r²SCAN predicts that Ti2C (#60) has a bare Drude plasma energy of 2.50 eV, a minimum unscreened plasma energy over polarizations of 1.98 eV, an energy of the lowest plasmon mode of 19.00 eV, a solar absorptance αs (opaque) of 49 %, a light transmittance τv of a 10 nm layer of 33 % and a hyperbolic bandwidth of 0.00 eV. r²SCAN predicts that Pd3Li4Si (#155) has an average net Bader charge per Li atom of 0.85 e, an average net Bader charge per Pd atom of -1.33 e and an average net Bader charge per Si atom of 0.59 e. r²SCAN predicts that Cu4Mg2La3 (#12) has an elastic constant C44 of 23.4 GPa, an elastic constant C55 of 17.5 GPa, an elastic constant C66 of 24.3 GPa, an elastic constant C15 of -5.7 GPa, an elastic constant C25 of -2.7 GPa and an elastic constant C35 of -1.1 GPa. r²SCAN predicts that Au2Na2P2S6 (#5) has a me* of 0.41 m0. r²SCAN predicts that TcLa2O6 (#14) has a hull distance of 42 meV/atom, an atomization energy per atom of 6.25 eV atom⁻¹ and a theoretical density of 5.89 g/cm3. r2SCAN+rVV10 predicts that HfSc2Rb3Te6 (#12) has a Hf quadrupolar coupling constant CQ (absolute value) of 232 MHz and a position of the highest-frequency peak in the hafnium NQR spectrum of 49.8 MHz. HSE06 predicts that SnFeTl2Cl6 (#2) has a computed energy band gap of 3.40 eV. r2SCAN+rVV10 gives C12H8N2O4S2 (#15) a hole eff. mass (12° from [101]) of 11 m0, a hole eff. mass (20° from [10−1]) of 14 m0 and a hole effective mass along the b axis of 18 m0.